* Ru(0001) with hcp-site O at one-quarter-monolayer coverage in a (2×2) arrangement, band of the antisymmetric N-C stretch of CH3 bonded to N (the higher in wavenumber of 2 such; 2 modes per cell) at the reacting site after the step Ti(NMe2)4 → Ti(NMe2)3* + NMe2*, A_cell = 1.0 nm²: r2SCAN+rVV10 (remark: such values missed their lab check in r2SCAN+rVV10; the product may have lower forms) intensity-weighted mean harmonic frequency 1162 1/cm, harmonic wavenumber with deuterium substituted for hydrogen 1153 1/cm